Calculated properties

[RPBE] Au diffusion along the coincidence interface of Rh(111) with O-terminated α-quartz SiO2(0001), matched at 13:4 surface cells, rotated by 13.9°, SiO2 strained by -1.5% and -1.5% (remark: the same calculation in r2SCAN missed its lab check; an idealized interface): relative stability of substitutional Au (energy above the lowest-energy Au state there) = 0.00 eV, energy of the Au–vacancy complex on Rh sites above the most stable Au configuration there = 0.07 eV, Au interstitial(cy) energy relative to the Au ground-state configuration there = 1.38 eV